compound & symmetry & system & functional & remark & result \\
\hline
the reaction MoI4* + SiI3* → MoI3* + SiI4* on Si-terminated tetragonal MoSi2(112) & - & - & r²SCAN+rVV10//rev-vdW-DF2 & this method puts whole depositions too far uphill; an adsorbate has partly split & reaction energy for separately adsorbed reactants and products -1.28 eV \\
molybdenum monophosphide (MoP) & #187 & freestanding [0001]-oriented nanowire, 1.18 nm in diameter,, 24-atom Mo12P12 repeat unit, axial transport at 300 K & PBEsol + non-self-consistent spin-orbit coupling on rescaled r²SCAN geometries & not checked against measurements & conductance in the ballistic limit 10.2 G₀; area-normalized ballistic conductance 0.739 ×10¹⁵ S/m²; conductance per unit cross section relative to bulk in the ballistic limit 0.976; CRTA conductivity divided by the bulk value at identical τ 0.587 \\
In-doped wurtzite AlN with In on 8.33% of cation sites & - & (0001) film, -2% biaxial strain, Al44In4N48 SQS cell, homogeneous polarization switching via the h-BN-like structure & LDA & not checked against measurements & ferroelectric switching energy barrier 622.9 meV per formula unit; energy difference between the reversed and initial states at fixed dopant positions 0.0 meV per formula unit; Ps along c (ΔP/2) 144.0 μC cm⁻² \\
bond-breaking step NH3* → NH2* + hydrogen adatom on molybdenum (110) with a preadsorbed CO density of 12.5 nm⁻² & - & surface cell area 1.12 nm² & harmonic transition-state theory on rev-vdW-DF2 & this method missed its lab check on clean surfaces' barriers & 200 °C forward rate constant, log10(k/s⁻¹) 2.7; 300 °C forward rate constant, log10(k/s⁻¹) 4.5; 400 °C forward rate constant, log10(k/s⁻¹) 5.7 \\
NiSi2 & Fm-3m & free-standing 1.05 nm diameter [100] nanowire, 36 atoms per repeat, as Ni12Si24 & r²SCAN & - & N_broken/N_bulk for bonds no longer than 2.8 Å in the ideal cut 21 %; fraction of undercoordinated atoms in the ideal bulk-cut structure 64 % \\
polar orthorhombic (Pca21) ZrO2 & - & (111) film at +3% biaxial strain, lowest unconstrained path found for polarization reversal in 32 formula units & r²SCAN+rVV10 & - & V‡ per cation site 34.70 Å3; calculated band gap Eg (at the transition state) 4.60 eV \\
*SiH2Cl2 → *SiH2Cl + *Cl on TaSi2(10-12) (Si-terminated) & - & - & rev-vdW-DF2 & not checked against measurements & reaction energy for separately adsorbed reactants and products -0.64 eV \\
a-Al2O3 (7.2 OH/nm²) & - & reaction AcOH → OAc* + H* (by O-H scission; AcOH = acetic acid), 1.11 nm² supercell & r²SCAN+rVV10 & not checked against measurements; one patch of a glass that a learned potential made; the slab has a lower form & energy change from isolated reactants to adsorbed products, surface annealed -1.46 eV \\
SiOCH model surface of methylated a-SiO2 (2.8 Si-CH3/nm², 1.4 OH/nm²) & - & reaction OH* + HexSH → C6H13S* + H2O (HexSH = hexanethiol), 1.45 nm² slab cell, gas phase at 10 Pa & transition-state theory on optB88-vdW//r²SCAN+rVV10 & r2SCAN+rVV10 missed its lab check on sticking probabilities; one patch of a glass that a learned potential made; the slab may have a lower form & log10(r_net / s⁻¹) per site at 150 °C, competing reactions neglected -10.2; log10(r_net / s⁻¹) per site at 250 °C, competing reactions neglected -8.6; log10(r_net / s⁻¹) per site at 350 °C, competing reactions neglected -7.5; log10(r_net / s⁻¹) per site at 450 °C, competing reactions neglected -6.7 \\
Al2NiSc & Cmcm & averaged over orientations, single crystal with fully diffuse surfaces & r²SCAN + a Boltzmann size-effect model & not checked against measurements; its bulk resistivity comes from a calculation that missed its lab check & ρ_film (5 nm, 295 K) 37.5 μΩ·cm; ρ_film (10 nm, 295 K) 28.3 μΩ·cm; ρ_film (20 nm, 295 K) 23.5 μΩ·cm; ρ_film (50 nm, 295 K) 20.7 μΩ·cm \\
the reaction (CH3)3CN* → CH3C(CH2)(CH3)N* + H* on Si-terminated Mo3Si(110) & - & - & rev-vdW-DF2 & not checked against measurements & reaction energy for separately adsorbed reactants and products 0.27 eV \\
non-crystalline In-Zn oxide of metal composition In:Zn = 1:2 & - & Zn atom (bonded to 4 O; 2.94 Å from the defect) at an O vacancy holding one H (charge +1; as H on metal; the missing O was bonded to 1 In and 3 Zn; nearest metals Zn at 1.6 Å, Zn at 2.3 Å, In at 2.3 Å, Zn at 2.9 Å and Zn at 3.6 Å) & LAK on r²SCAN geometries & such values missed their lab check; a learned potential made the glass; includes a lasting rearrangement of the glass & C_Q(⁶⁷Zn) -31.0 MHz \\
amorphous InGaZnO4 of low density (4.75 g/cm³) & - & O atom (bonded to 2 In, 1 Ga and 1 Zn at 1.89 to 2.23 Å), defect-free, quenched sample 8 & LAK on r²SCAN geometries & such values missed their lab check; a learned potential made the glass & ¹⁷O QCC (C_Q) -1.33 MHz \\
cubic boron monoarsenide & - & substitutional Ru impurity at the B site (Ru_B), defect charge +1, concentration 1e20 cm⁻³, carrier-phonon scattering not included & PBEsol (partly with r²SCAN force constants) + T-matrix and Boltzmann transport & the same calculation in r2SCAN missed its lab check on dopants that give free carriers; from a small supercell, whose images affect the defect strongly & drop in κ_lat at T = 300 K 88 %; Δ(1/κ) at 300 K 5.8 m K/kW \\
hydroxylated bixbyite In2O3(111) substrate with 3.4 × 10¹⁴ bridging OH groups/cm² & - & Hf atom (in Cl3Hf; bonded to 3 Cl, and to 2 O of the surface) of the adsorbed product of the step O-H* + HfCl4 → O-HfCl3* + HCl, adsorbate coverage of 0.56 per nm² & PBEsol ΔSCF on r²SCAN+rVV10 geometries & its lab check passed, but had no case like this; its calibration, in a metal, may not carry over; the product may have lower forms; less sure for a transition metal in a compound & Hf 4f7/2 core-level binding energy (CLBE, from the surface's pre-adsorption vacuum level, aligned to one measured peak) 20.84 eV \\
polar Pca2₁ ZrO2 containing Sr on 6.25% of cation sites together with compensating O-site vacancies on 3.12% of O sites & - & (111) film, in-plane biaxial strain -2%, a single quasi-random Zr30Sr2O62 configuration & r²SCAN+rVV10 & - & volume per cation site 33.82 Å3; ⟨δ_polar⟩ of the anions from fluorite sites 0.268 angstrom; mean in-plane stress (tensile positive) -6.7 GPa \\
B2 NiAl & Pm-3m & Ta on Ni's site & r²SCAN & not checked against measurements & diagonal component of the isotropic elastic dipole tensor, P11 = P22 = P33 (positive for lattice expansion) 13.5 eV \\
HCHO(ads) on Ru(0001) with an initial EtCp coverage of 1.9 per nm² & - & surface cell area 1.59 nm² & optB88-vdW//rev-vdW-DF2 & the same calculation in rev-vdW-DF2 missed its lab check on clean surfaces; the clean surface's cell may differ in width & weakening of adsorption relative to the clean surface (positive if weaker) 0.01 eV \\
non-crystalline In-Ga oxide of metal composition In:Ga = 3:1 & - & In atom (bonded to 5 O; 3.45 Å from the defect) (the lower in shift of 2 such) at an O vacancy holding one H (charge -1; as H on metal; the missing O was bonded to 2 In and 1 Ga; nearest metals In at 2.0 Å, In at 2.0 Å, In at 3.4 Å, In at 3.4 Å and In at 3.5 Å) & r²SCAN & not checked against measurements; a learned potential made the glass; metals trap two of the electrons, and in HSE06 such forms are almost never as stable as charge +1; without the cell's charged background, about 0.2 eV higher per unit of positive charge; with the core hole its sign may differ & In 1s XPS binding energy shift (initial-state approximation) referenced to the mean of all In sites in the defect-free film -0.18 eV; In 1s BE shift (initial state only, same atom, defective minus pristine) -0.57 eV \\
amorphous 1:3:2 indium-gallium-zinc oxide & - & O atom (bonded to 2 In and 1 Ga; 3.95 Å from the defect) at an O vacancy (charge 0; the missing O was bonded to 1 In, 1 Ga and 1 Zn; nearest metals Zn at 1.7 Å, In at 2.0 Å, Ga at 2.6 Å, Zn at 3.2 Å and Ga at 3.6 Å) & HSE06 on r²SCAN geometries & such values missed their lab check; a learned potential made the glass & ¹⁷O QCC (C_Q) 3.99 MHz \\
hydroxylated wurtzite ZnO(0001), with 5.6 bridging OH per nm² & - & inhibitor layer of aniline (bound by aniline + OH* → C6H6N* + H2O), 1.44 nm² cell & r²SCAN+rVV10 & this method missed its lab check on layers' densities and losses; the full layer is unfavourable at 200 °C and 100 Pa & reaction energy per added molecule from 4.2 to 4.9 per nm² 0.47 eV; reaction energy per added molecule from 4.9 to 5.5 per nm² 1.36 eV \\
AB-type thermal ALD process for Al3Ta (A = TaBr5, B = AlH3(N(CH3)3)) on Al3Ta(110) with Al termination & - & doses: 10 Pa for 2 s then 100 Pa for 10 s, with 5 s purges & a mean-field microkinetic model on optB88-vdW//rev-vdW-DF2 (worse than guessing on published processes) & this model missed its lab check; some by-products' volatility is assumed; saturation is unsure, as dense layers rebuild the surface; the cycles deposit an excess of the co-reactant's metal, off the film's composition; the amount may depend on the film's assumed reach; the co-reactant alone keeps depositing its own metal; the outcome rests on a by-product's vapour pressure, which is very unsure & net Al GPC at 200 °C 270 atoms/nm²; net Ta GPC at 200 °C 15 atoms/nm² \\
cubic Y2O3 & Ia-3 & Si on Y's site, charge -1, on the Y site with 6 O at 2.25 to 2.33 Å, atom: O with 1 Si at 1.70 Å and 3 Y at 2.40 to 2.47 Å, 1.7 Å from the defect & PBEsol ΔSCF on r²SCAN geometries & such values missed their lab check & O 1s core-level binding energy shift from the defect-free crystal 0.66 eV \\
nickel monosilicide (NiSi) & #62 & 0.2 at.% Si-rich & r²SCAN + dilute-defect thermodynamics & this method missed its lab check on diffusion in compounds; a lower path may exist & effective Arrhenius activation energy at 300 °C for vacancy-mechanism diffusion along [010] via V_Ni, vacancy formation included 2.25 eV; total effective activation energy Qb for diffusion parallel to the b axis by the Si antisite/vacancy defect pair at 300 °C, sum of formation and migration terms 1.93 eV \\
an extra Ru atom in hydrogenated amorphous silicon, with 10% H & - & mean over cells' lowest sites & r²SCAN+rVV10 on r²SCAN geometries & not checked against measurements; a learned potential made the glass; an electronic state is unsure & ε(0/−1) − Ev 0.69 eV \\
gaseous Ir(Me-amd)(CO)2 & - & Me-amd: N,N'-dimethylacetamidinato & PBE0-D3(BJ) & - & permanent dipole moment 5.13 D; HOMO level -5.95 eV; calculated energy difference between the LUMO and the HOMO 4.58 eV; zero-point correction 392.1 kJ/mol; entropy at 298 K and standard pressure 492 J/(mol K); harmonic wavenumber of the most intense infrared absorption 2081 cm^-1 \\
tetragonal KNbO3(001) film (space group P4mm) between two short-circuited VO2-terminated SrVO3(001) electrodes & - & 17 cation layers, KO-terminated, cubic perovskite SrVO3 strained to match the film, abrupt interfaces, single domain & PBEsol on r²SCAN+rVV10 geometries & the same calculation in HSE06 missed its lab check; sensitive to the k-mesh; sensitive to spin; carriers spilled into the film in r2SCAN+rVV10, so barriers and fields reflect a pinned band edge, not the interface & electron Schottky barrier height with polarization pointing away from the interface -0.04 eV; electron barrier height for polarization directed toward the interface -0.22 eV; hole injection barrier at the electrode from which the polarization points away 1.59 eV; p-type Schottky barrier with polarisation pointing towards the interface 1.77 eV \\
La-doped m-HfO2 (P21/c), 6.25 cat% La, with 1.56% compensating O vacancies & - & +1% biaxial strain relative to the polar phase's (001) plane, lowest-energy orientation for this phase, one Hf30La2O63 SQS cell & r²SCAN+rVV10 & - & crystallographic density 9.852 g/cm3; effective polar vibrational mode frequency 323 cm^-1 \\
bare TiN(100) & - & reaction [C4H9O3P]H* + MoF6 → [C4H9O3P]MoF5* + HF at a full inhibitor layer of butylphosphonic acid (bound by BuPO3H2 → PC4H10O3* + ½ H2; 5.6 per nm²), 1.78 nm² cell, gas at 10 Pa & transition-state theory on optB88-vdW//r²SCAN+rVV10 & not checked against measurements; from a constrained structure, not a true saddle; its electronic state is in doubt; the adsorbed precursor is ionized, so this holds only at about one per cell; the final products' energy is unknown; with estimated vibrations & log10(r_net / s⁻¹) per site at 250 °C, competing reactions neglected -32.6; log10(r_net / s⁻¹) per site at 400 °C, competing reactions neglected -25.5; log10(r_net / s⁻¹) per site at 550 °C, competing reactions neglected -20.9 \\
reaction of CH3C(O)OOH with GeHF(GeH3)2 in water to give CH3COOH and GeF(OH)(GeH3)2 & - & non-ionized species at 1 mol·L⁻¹ in pure water, solvent not modeled explicitly & DLPNO-CCSD(T)/CBS//B3LYP-D4 plus ωB97M-V/SMD solvation & checked against only a few measurements & G(products) − G(reactants) at 25 °C -386.2 kJ/mol \\
loss of one H atom from adsorbed CH3CC to the Ni(111) surface, leaving CH2CC* and H* & - & - & harmonic transition-state theory on RPBE//rev-vdW-DF2 & - & 200 °C forward rate constant, log10(k/s⁻¹) 3.9; 300 °C forward rate constant, log10(k/s⁻¹) 5.4; 400 °C forward rate constant, log10(k/s⁻¹) 6.5; log10 of the backward rate constant in site⁻¹ s⁻¹ at 300 °C and unit coverages 8.1 \\
neutral S atom interacting with a neutral Sc atom in vacuum & - & collision treated classically, repulsive wall only, lowest state found, as a function of relative translational energy & scalar-relativistic r²SCAN & not checked against measurements & momentum-transfer cross section at 100 eV 3.27 Å²; momentum-transfer cross section at 300 eV 1.94 Å²; momentum-transfer cross section at 1000 eV 0.877 Å²; momentum-transfer cross section at 3000 eV 0.384 Å² \\